Computed values

Calculations on oxygen vacancy (V_O) in the vicinity of the HfO2/GaAs(110) interface (0.8 Å into the amorphous HfO2 from interface 1, the upper (110) face of GaAs against HfO2, at a site bonded to 1 Ga + 2 Hf) with HISS (remark: one site in one model; shallow levels aren't counted) yield a lowest-energy charge state with the Fermi level at the GaAs valence band edge of 0.00 e and a stable charge state for the Fermi level at the GaAs conduction band minimum of -2 e. Calculations on P vacancy near the pseudomorphic In0.5Ga0.5P/GaAs(001) interface (6.3 angstroms inside the In0.5Ga0.5P from interface 1, at a site with 2 Ga and 2 In bonds) with TASK (remark: one site in one model; shallow levels aren't counted; includes a wider rearrangement of the stack) yield a lowest-energy charge state with the Fermi level at the GaAs valence band edge of 1 e and a stable charge state for the Fermi level at the GaAs conduction band minimum of -3 e. With DFT-HSE06, we obtain for a Ga vacancy near the interface of Al2O3 on Ga-terminated GaAs(001) (0.8 Å into the GaAs from interface 1, the upper cation-terminated (001) face of GaAs against Al2O3, at a site bonded to 2 As + 2 O) (remark: one site in one model; shallow levels aren't counted; includes a wider rearrangement of the stack) a lowest-energy charge state with the Fermi level at the GaAs valence band edge of 1 e and a stable charge state for the Fermi level at the GaAs conduction band minimum of -2 e.